hexagonal Ni2In
functional: PBE
remark: doubtful
electronic DOS in a window of about ±0.2 eV centered on the Fermi energy: 0.657 states/eV per atom

trigonal HfZrTiN3 (space group P3m1, no. 156), +1% [0001] uniaxial strain, lateral dimensions fixed
functional: LAK
electronic DOS in a window of about ±0.2 eV centered on the Fermi energy: 0.350 states/eV per atom

Cu3CS (space group Amm2)
functional: PBEsol
electronic DOS in a window of about ±0.2 eV centered on the Fermi energy: 0.532 states/eV per atom

orthorhombic Ba4AlSn3 (space group Pmm2, no. 25)
functional: RPBE
electronic DOS in a window of about ±0.2 eV centered on the Fermi energy: 0.471 states/eV per atom

cubic CrSi (space group Pm-3m, no. 221)
functional: SCAN
electronic DOS in a window of about ±0.2 eV centered on the Fermi energy: 0.632 states/eV per atom
average Fermi velocity: 3.584 10⁵ m/s
spin polarization near the Fermi level: -76.19 %
largest single-site spin moment (m_max): 1.919 Bohr magnetons

trigonal Ge3C (space group P3m1, no. 156)
functional: r2SCAN
electronic DOS in a window of about ±0.2 eV centered on the Fermi energy: 0.144 states/eV per atom
average Fermi velocity: 4.027 10⁵ m/s

δ2-MoN, +4.5% isotropic strain within the (0001) plane
functional: r2SCAN
electronic DOS in a window of about ±0.2 eV centered on the Fermi energy: 0.499 states/eV per atom
average Fermi velocity: 6.372 10⁵ m/s

cubic K2WAgI6 (space group Fm-3m, no. 225)
functional: PBE
electronic DOS in a window of about ±0.2 eV centered on the Fermi energy: 1.079 states/eV per atom